Simulation summary

We ran PBE0-D3(BJ) on the gas-phase reaction SbMe2(SMe) → SbMe2 + SMe (remark: not checked against measurements) and found that its ΔH<sub>diss</sub>(298 K) of the bond is 246.4 kJ mol⁻¹ and its ΔS<sub>rxn</sub> at 298 K and 1 bar is 152 J/(mol K).
We ran r2SCAN-D4//PBE0-D3(BJ) on the gas-phase reaction FeCpMe(CO)2 → FeMe(CO)2 + Cp (remark: not checked against measurements; a ground state's spin is unsure) and found that its ΔH<sub>diss</sub>(298 K) of the bond is 394.3 kJ mol⁻¹.